yttrium niobate [#65] / PBEsol / electron band mass: 0.83 m_e